| formula | space group | case | functional | remark | result | observed |
|---|---|---|---|---|---|---|
| Si(100)-(2×1), with one F on each dimer atom | - | recoil ejection of F from the surface, kick along the outward normal to the F atom, which has 1 F-Si bond to the surface and is outermost, 1.18 nm² cell at 0 K | r2SCAN molecular dynamics | this method missed its lab check on differences between elements' cohesive energies; from the kinematics of one elastic head-on hit from behind, so not a sputtering threshold | minimum incident He ion energy to reach the recoil threshold 11.8 eV; minimum incident Ne ion energy to reach the recoil threshold 6.79 eV; minimum incident Ar ion energy to reach the recoil threshold 7.76 eV; minimum incident Kr ion energy to reach the recoil threshold 11.3 eV; minimum incident Xe ion energy to reach the recoil threshold 15.4 eV; minimum incident electron energy to transfer the threshold recoil energy 55.7 keV | - |
| gas-phase electron-impact dissociative ionization e + W(NH2)2 → W(NH2)⁺ + NH2 + 2e | - | - | PBE0-D3(BJ)//ωB97X-D3(BJ) | not checked against measurements; a ground state's spin is unsure | 0 K thermochemical limit for the reaction 10.74 eV | - |
| cyclo[CCCHCHCH](ads) → CHCHCHCC(ads) on Mo(111) | - | - | rev-vdW-DF2 | this method missed its lab check | forward barrier E_a,fwd, referenced to the adsorbed reactant 0.90 eV | - |
| amorphous indium gallium zinc oxide with an atomic ratio of In:Ga:Zn = 2:3:1 | - | In atom (neighbours O at 2.11, 2.11, 2.13, 2.21, 2.24 and 2.39 Å; nearest metal Ga at 2.87 Å; 4.83 Å from the defect) at an O vacancy (charge +1; the missing O was bonded to 2 In and 2 Ga; nearest metals In at 2.0 Å, In at 2.4 Å, Ga at 2.4 Å, Ga at 2.7 Å and Zn at 3.1 Å) | LAK on r2SCAN geometries | not checked against measurements; a learned potential made the glass; it may ionize in a larger cell; the isotropic part lacks core polarization; this form is never the stable one in HSE06 | isotropic hyperfine interaction with the indium-115 nucleus 88.0 MHz; principal ¹¹⁵In hyperfine coupling constant of least magnitude 87.0 MHz; ¹¹⁵In HFCC (intermediate-magnitude principal component) 87.0 MHz; largest-magnitude eigenvalue of the In-115 hyperfine matrix 90.0 MHz | - |
| a rearranged form of amorphous InGaZnO4 with OH, after replacing 0.9 OH per nm² by F | - | 1.16 nm² cell | r2SCAN+rVV10 | one patch of a glass that a learned potential made | valence band maximum of the slab's upper half relative to vacuum -6.37 eV; vacuum-referenced CBM projected on the upper half of the slab -4.28 eV | - |
| gas-phase addition pathway from Ta((CH3)3CN)(N(CH3)2)3 + N2H4 to Ta((CH3)3CNH)(N(CH3)2)3(NH2NH) | - | - | PW6B95-D3(BJ)//ωB97X-D3(BJ) | not checked against measurements | ΔH‡(298 K) relative to separated reactants on the singlet surface 56.7 kJ mol⁻¹ | - |
| Pb2ZrTiO6 | R3m | C dopant on an O site (C_{O}), 9b site bonded to 1 Zr, 1 Ti and 1 Pb, average bond length 2.19 Å | DD-RSH-CAM | an unsure finite-size correction | (6+/4+) CTL above the VBM 2.59 eV; (6+/4+) CTL below the CBM 1.79 eV | - |
| N on O's site in amorphous In-Zn oxide (In:Zn = 2:1) | - | at an O site originally bonded to Zn at 1.94 Å, Zn at 2.03 Å, In at 2.19 Å, In at 2.20 Å | DD-PBE0 | a learned potential made the glass; not checked against measurements, and a related check on crystals missed; a single hole may be bound too weakly; one site in one model | (+/0) CTL below the CBM 0.69 eV; (0/-) CTL below the CBM 0.84 eV; (+/0) CTL above the VBM 1.85 eV; (0/-) CTL above the VBM 1.71 eV | - |
| gas-phase reaction MoO2Br2 + H2 → MoO2HBr + HBr | - | - | transition-state theory on PBE0-D3(BJ) | not checked against measurements | log10 of the pseudo-first-order rate coefficient (s⁻¹) at 200 °C under 100 Pa of the co-reactant -11.2; log10 of the pseudo-first-order rate coefficient (s⁻¹) at 300 °C under 100 Pa of the co-reactant -8.5; log10 of the pseudo-first-order rate coefficient (s⁻¹) at 400 °C under 100 Pa of the co-reactant -6.6 | - |
| reaction 3 Ir(C2H4)2Cp(g) + 10 SiH2I2(g) → Ir3Si5(s) + 3 CpH(g) + 5 SiI4(g) + 6 C2H4(g) + 17/2 H2(g) | - | - | r2SCAN+rVV10//rev-vdW-DF2 | this method missed its lab check, putting depositions too far uphill | electronic contribution to the reaction energy -5.72 eV; Gibbs free energy of reaction at 200 °C and 1 bar partial pressure of each gas -11.18 eV; Gibbs free energy of reaction at 300 °C and 1 bar partial pressure of each gas -12.23 eV; Gibbs free energy of reaction at 400 °C and 1 bar partial pressure of each gas -13.28 eV | - |
| Ga2O3 with an amorphous structure | - | O atom (bonded to 3 Ga; 1.61 Å from the defect) at an O vacancy holding two H (charge +2; as one H on metal and a hydroxyl; the missing O was bonded to 3 Ga; nearest metals Ga at 1.8 Å, Ga at 1.9 Å, Ga at 2.2 Å, Ga at 2.8 Å and Ga at 2.9 Å) | LAK on r2SCAN geometries | such values missed their lab check; a learned potential made the glass | NQCC C_Q for ¹⁷O -4.20 MHz | - |
| spinel Co3O4 | - | - | rev-vdW-DF2 | not checked against measurements; open d shells are described poorly without a U | heat of formation -1.17 eV per atom | formation enthalpy -891 kJ/mol (298 K) |